Formula & Space group & Case & Functional & Remark & Result \\
\hline
O-containing N vacancy near the interface of a SiO2 layer on Si3N4 & - & in the amorphous Si3N4, 0.7 Å away from interface 1 & r²SCAN & one site in one model; shallow levels aren't counted & stable defect charge at E_F − E_V = 0, with E_V that of a-Si3N4 1 e; stable charge state with the Fermi level at the conduction band minimum of a-Si3N4 -1 e \\
NiSi2 & Fm-3m & interstitial fluorine (F_i) diffusion & r²SCAN + harmonic transition-state theory & not checked against measurements; most of the impurity would be trapped at vacancies, so a measured diffusivity would be lower & log10 of the diffusion coefficient in m²/s at 100 °C -19.0; log10 of the diffusion coefficient in m²/s at 400 °C -13.3; log10 of the diffusion coefficient in m²/s at 800 °C -10.7; apparent activation energy of the diffusion coefficient at 400 °C 0.95 eV; base-10 logarithm of the Arrhenius prefactor for diffusion in m²/s at 400 °C -6.2 \\
rhombohedral LaAlO3 & R-3c & V_O–Ca_La, most stable geometry for each charge state & DD-r²SCAN & rough, as the host's stress is far from linear; the supercell may bias an open shell's anisotropy; not checked against measurements & slope of the defect formation energy versus biaxial strain in the (001) plane (tensile positive) for charge state 0 63 meV/%; minimum ∂E_form/∂ε over orientations, uniaxial tension along [100] with lateral relaxation, charge state 0 -10 meV/%; maximum ∂E_form/∂ε over orientations, uniaxial tension along [100] with lateral relaxation, charge state 0 27 meV/% \\
polar orthorhombic (Pca21) ZrO2 with Sc on 12.5% of the cation sites and compensating vacancies on 3.12% of the O sites & - & clamped to the polar phase's (001) plane at +2% biaxial strain, in its own lowest orientation, one quasi-random Zr28Sc4O62 cell & HSE06 on r²SCAN+rVV10 geometries & not checked against measurements; the polar phase is strongly distorted & energy relative to the polar orthorhombic Pca2_1 film -14.0 meV per formula unit \\